| Compound | Symmetry | System | Theory | Remark | Result |
|---|---|---|---|---|---|
| SiO2 | Cc, #9 | under biaxial strain of +1.5% in the (001) plane, other dimensions fixed | r²SCAN | doubtful | directionally averaged hole effective mass (harmonic mean) 2.115 mₑ |
| CS2 | Pbcn, #60 | - | rMS-RPBEl | - | directionally averaged hole effective mass (harmonic mean) 1.574 mₑ |
| Y2S3 | Fddd, #70 | - | PBEsol | - | directionally averaged hole effective mass (harmonic mean) 0.595 mₑ |
| TeI | P-1, #2 | - | LDA | - | directionally averaged hole effective mass (harmonic mean) 0.988 mₑ |
| TeAsBr | P3m1, #156 | at the lattice parameters of TeAsI | r2SCAN+D3(BJ) | - | directionally averaged hole effective mass (harmonic mean) 0.923 mₑ |
| C4H5N3S | P-1, #2 | - | r2SCAN+D3(BJ) | doubtful | directionally averaged hole effective mass (harmonic mean) 4.219 mₑ |
| In2Al3P5 | R3m | - | LDA | - | directionally averaged hole effective mass (harmonic mean) 0.281 mₑ |
| Tl2PdF3Br | Amm2 | - | r²SCAN | doubtful | directionally averaged hole effective mass (harmonic mean) 2.371 mₑ |
| WMo2S6 | - | sheet | PBEsol | - | directionally averaged hole effective mass (harmonic mean) 0.525 mₑ |
| MgHgZn8Se6Te4 | C2 | - | SOGGA | - | directionally averaged hole effective mass (harmonic mean) 0.188 mₑ |
| CdCN2 | R-3m, #166 | -2.4% equibiaxial strain in (0001) | HSE06 | doubtful | directionally averaged hole effective mass (harmonic mean) 0.808 mₑ |
| beta-MgMoO4 | C2/m | +4.5% uniaxial strain along [100] | r²SCAN | doubtful | directionally averaged hole effective mass (harmonic mean) 5.866 mₑ |
| Al2S3 | I4_1md, #109 | - | PBEsol | - | directionally averaged hole effective mass (harmonic mean) 0.757 mₑ; G_VRH 18.92 GPa; Hill-averaged Young's modulus 47.12 GPa; elastic modulus C11 77.99 GPa; elastic modulus C12 11.18 GPa |
| Sr2GeO2Te2 | C2/m, #12 | - | r²SCAN | - | directionally averaged hole effective mass (harmonic mean) 0.379 mₑ |
| Ac2HfN2S2 | I4/mmm, #139 | - | MN15-L | doubtful | directionally averaged hole effective mass (harmonic mean) 0.386 mₑ |
| Rb6GaBAs4 | C2, #5 | - | r2SCAN+D3(BJ) | doubtful | directionally averaged hole effective mass (harmonic mean) 2.758 mₑ |